Calculated properties

At the PBE level, B1 HfC shows a density of states within about 0.2 eV of the Fermi level of 0.137 states/eV per atom.